Calculated properties

Compound & Space group & Case & experiment & Method & Remark & Result \\
\hline
NaInW$_2$O$_8$ (sodium indium double tungstate) & P2, #3 & - & NaInW2O8 (P2/c): density = 7.01 g/cm³ (single crystal) & GGA-PBEsol & - & crystal density 7.193 g/cm^3; ⟨d$_{NN}$⟩ 1.906 angstrom; cell parameter a 4.951 angstrom; cell parameter along the b axis 5.844 angstrom; c-axis lattice parameter 5.056 angstrom; cell angle beta (conventional cell) 91.20 degrees \\
ordered Sn$_{0.5}$Si$_{0.5}$O$_2$ & P2, #3 & at 3 GPa & - & GGA-PBEsol & - & cell parameter a 5.634 angstrom; cell parameter along the b axis 4.128 angstrom; c-axis lattice parameter 9.497 angstrom; crystal density 4.803 g/cm^3; ⟨d$_{NN}$⟩ 1.724 angstrom; shortest O–neighbor distance in the first coordination shell 1.605 angstrom \\
CaF2-type platinum dialuminide & - & +1% biaxial strain in the (001) plane & - & RPBE & - & density of states N(E) averaged over approximately E$_F$ ± 0.2 eV 0.406 states/eV per atom; avg. Fermi velocity v$_F$ 9.767 10⁵ m/s; strain energy 1.583 meV/atom; ⟨σ$_∥$⟩ (tension positive) 1.476 GPa \\
Mo (molybdenum) & - & - & shear modulus = 126 GPa (polycrystal, 293 K), Young's modulus = 343 GPa (single crystal or bulk), C11 = 464 GPa (bcc), C12 = 172.7 GPa (single crystal) & optB88-vdW & - & density of states N(E) averaged over approximately E$_F$ ± 0.2 eV 0.653 states/eV per atom; avg. Fermi velocity v$_F$ 7.718 10⁵ m/s; Voigt–Reuss–Hill shear modulus 114.2 GPa; modulus of elasticity (Hill average) 299.2 GPa; elastic modulus C$_{11}$ 459.2 GPa; elastic modulus C$_{12}$ 165.3 GPa \\
In$_2$TlLiC$_2$ & P-6m2, #187 & - & - & r²SCAN & without LO-TO splitting & top zone-centre optical mode 1410 cm⁻¹ \\
SiC (carborundum) & R3m, #160 & - & - & r²SCAN & - & density of states N(E) averaged over approximately E$_F$ ± 0.2 eV 0.144 states/eV per atom \\
ZrAg$_2$BaTe$_4$ & Cmm2, #35 & +3% uniaxial strain along [100] & - & HSE03 & - & theoretical E$_g$^dir 1.934 eV \\
NbMo$_2$TiO$_8$ & C2/m, #12 & - & - & PET-OMat-S (machine-learned potential) & not the ground state; without LO-TO splitting & top zone-centre optical mode 744 cm⁻¹ \\